DFT results

According to MS-PBEl, TiCrP₈ [#5] has a density of states within about 0.2 eV of the Fermi level of 0.342 states/eV per atom, a spin polarisation near the Fermi level of -48.70 % and a largest spin moment on one atom of 1.487 μB.

According to r²SCAN+D3(BJ), 1T-NbS2 [P-3m1] (-1.2% uniaxial strain along [1-100]) has a density of states within about 0.2 eV of the Fermi level of 0.572 states/eV per atom, a mean Fermi velocity of 4.671 10⁵ m/s, an energy relative to the unstrained cell of 1.340 meV/atom and a uniaxial stress, positive in tension of -1.846 GPa.

According to PBEsol, TaTiMo5Pd [Immm] (on the lattice of TaTiNb5Pd) has a density of states within about 0.2 eV of the Fermi level of 1.065 states/eV per atom.

According to HSE06, Ir₇Al [#225] has a density of states within about 0.2 eV of the Fermi level of 0.638 states/eV per atom.

According to SCAN+rVV10, CoCu₃Al [#107] has a density of states within about 0.2 eV of the Fermi level of 0.374 states/eV per atom, a spin polarisation near the Fermi level of -17.87 % and a largest spin moment on one atom of 1.696 μB.

At the LDA level, PdSe [P63/mmc] shows a density of states within about 0.2 eV of the Fermi level of 0.475 states/eV per atom and a mean Fermi velocity of 4.765 10⁵ m/s.

According to WC, Ti₃Cu [#221] (+1% biaxial strain in the (110) plane, other dimensions held) has a density of states within about 0.2 eV of the Fermi level of 1.698 states/eV per atom and a mean Fermi velocity of 1.619 10⁵ m/s.

At the GAM level, TiCo₄Al₃ [#139] (at 9 GPa) shows a density of states within about 0.2 eV of the Fermi level of 0.556 states/eV per atom, a spin polarisation near the Fermi level of 61.79 % and a largest spin moment on one atom of 0.393 μB.

At the LDA level, Pd₇Al [#225] shows a density of states within about 0.2 eV of the Fermi level of 1.288 states/eV per atom.

At the r2SCAN level, Pd₅Ni₂Sb [#139] shows a density of states within about 0.2 eV of the Fermi level of 0.874 states/eV per atom, a spin polarisation near the Fermi level of -50.59 % and a largest spin moment on one atom of 0.932 μB.

According to r2SCAN, Ni₅Cu [#187] has a density of states within about 0.2 eV of the Fermi level of 1.222 states/eV per atom, a spin polarisation near the Fermi level of -75.98 % and a largest spin moment on one atom of 0.770 μB.

According to r2SCAN, Pt₂Fe₅Pd₃ [#10] (on the lattice of Mn2Fe5Pd3) has a density of states within about 0.2 eV of the Fermi level of 0.611 states/eV per atom, a spin polarisation near the Fermi level of -52.99 % and a largest spin moment on one atom of 3.208 μB.

At the PBEsol level, HfNb2In [P4/mmm] shows a density of states within about 0.2 eV of the Fermi level of 0.955 states/eV per atom.

At the r2SCAN level, TiO [P-62m] (+1.5% biaxial strain in the (0001) plane, other dimensions held) shows a density of states within about 0.2 eV of the Fermi level of 0.119 states/eV per atom and a mean in-plane stress, positive in tension of 7.779 GPa.

At the r2SCAN level, ScPtCuGa [F-43m] shows a density of states within about 0.2 eV of the Fermi level of 0.452 states/eV per atom and a mean Fermi velocity of 5.922 10⁵ m/s.

According to HSE06, UAu₄Al [#216] has a density of states within about 0.2 eV of the Fermi level of 1.083 states/eV per atom, a spin polarisation near the Fermi level of 87.09 % and a largest spin moment on one atom of 2.708 μB.

According to WC, HfTiP [P-62m] has a density of states within about 0.2 eV of the Fermi level of 0.896 states/eV per atom.

According to HSE03, CoNi5 [P4/mmm] (+1.5% biaxial strain in the (001) plane) has a density of states within about 0.2 eV of the Fermi level of 0.472 states/eV per atom, a spin polarisation near the Fermi level of -58.61 % and a largest spin moment on one atom of 2.147 μB.

At the r2SCAN level, Au₆Cd [#148] (on the lattice of Au6Ga) shows a density of states within about 0.2 eV of the Fermi level of 0.276 states/eV per atom.

At the HSE06 level, ZnMnSi [#129] (remark: not the ground state; doubtful: the cell isn't fully relaxed) shows a density of states within about 0.2 eV of the Fermi level of 0.312 states/eV per atom, a spin polarisation near the Fermi level of -29.34 % and a largest spin moment on one atom of 3.973 μB.

According to LDA, TaMn₂Ga [#123] (+1.2% biaxial strain in the (001) plane) has a density of states within about 0.2 eV of the Fermi level of 0.778 states/eV per atom, a mean Fermi velocity of 2.372 10⁵ m/s, a spin polarisation near the Fermi level of -66.08 %, a largest spin moment on one atom of 1.002 μB, a magnetocrystalline anisotropy (positive for an easy axis) of 0.232 meV/atom and a magnetocrystalline anisotropy per volume (positive for an easy axis) of 2.902 MJ/m³.

At the r2SCAN level, LaMgAl4 [F-43m] shows a density of states within about 0.2 eV of the Fermi level of 0.891 states/eV per atom.

At the HSE06 level, Pt2NiCuAl6 [Amm2] shows a density of states within about 0.2 eV of the Fermi level of 0.175 states/eV per atom.

At the optB86b-vdW level, PuIr₂Si₂ [#129] (remark: not the ground state) shows a density of states within about 0.2 eV of the Fermi level of 1.974 states/eV per atom, a spin polarisation near the Fermi level of 75.96 % and a largest spin moment on one atom of 4.886 μB.